First-principles data

bare Mo(110), reaction MoO2Cl2 → MoO2Cl* + Cl* at a full inhibitor layer of (dimethylamino)dimethyl(3,3,3-trifluoropropyl)silane (bound by SiMe2(C2H4CF3)(NMe2) → SiC7H15NF3* + ½ H2; 2.0 per nm²), less one molecule per cell,, 1.54 nm² cell, gas at 10 Pa / transition-state theory on r2SCAN+rVV10 (remark: not checked against measurements; with estimated vibrations) / log10 of the forward turnover frequency in s⁻¹ at 400 °C, neglecting the reverse reaction: 4.2
TiN (100), bare, reaction RuO4 → RuO3* + O* at a full inhibitor layer of methanesulfonic acid (bound by MeSO3H → CH3SO3* + ½ H2; 5.6 per nm²), less one molecule per cell,, 1.78 nm² supercell, gas pressure 10 Pa / transition-state theory on r2SCAN+rVV10 (remark: not checked against measurements; a higher saddle may lie on the way; no saddle was found; the products lie above the transition state; with estimated vibrations) / log10 of the forward turnover frequency in s⁻¹ at 250 °C, neglecting the reverse reaction: -3.0
amorphous MoO3 with 4.1 OH per nm² (a model of molybdenum's native oxide), reaction [C2H5O]* + HfCl4 → Cl* + [C2H5O]HfCl3 at a full inhibitor layer of ethanol (bound by EtOH + OH* → C2H5O* + H2O; 3.4 per nm²), less one molecule per cell,, 1.46 nm² cell, gas at 10 Pa / transition-state theory on r2SCAN+rVV10 (remark: not checked against measurements; no saddle was found; one patch of a glass that a learned potential made; the products lie above the transition state; with estimated vibrations) / log10 of the forward turnover frequency in s⁻¹ at 250 °C, neglecting the reverse reaction: 4.1
clean Ta(110) surface, reaction MoCl5 → MoCl4* + Cl* at a full inhibitor layer of aniline (bound by aniline → C6H6N* + ½ H2; 2.4 per nm²), 1.23 nm² supercell, gas pressure 10 Pa / transition-state theory on rev-vdW-DF2//r2SCAN+rVV10 (remark: not checked against measurements; the adsorbed precursor is ionized, so this holds only at about one per cell; with estimated vibrations) / log10 of the forward turnover frequency in s⁻¹ at 400 °C, neglecting the reverse reaction: 4.1
disordered RuO2 layer on Ru(0001), with 3.8 OH per nm² (a model of ruthenium's native oxide), reaction AlMe3 → AlMe2* + Me* (AlMe3 = trimethylaluminium), 1.57 nm² supercell, gas pressure 10 Pa / transition-state theory on r2SCAN+rVV10 (remark: this method missed its lab check on sticking probabilities; a lower, reacted state exists; includes a change of the surface's moments; includes a rearrangement of the surface; no saddle was found; one patch of a glass that a learned potential made) / log10 of the forward turnover frequency in s⁻¹ at 250 °C, neglecting the reverse reaction: 4.4